DFT results

Compound	Symmetry	Method	Lattice constant a [Å]	Lattice constant b [Å]	Lattice constant c [Å]
orthorhombic Ti₅Si	Cmmm	r2SCAN	3.908	12.97	3.814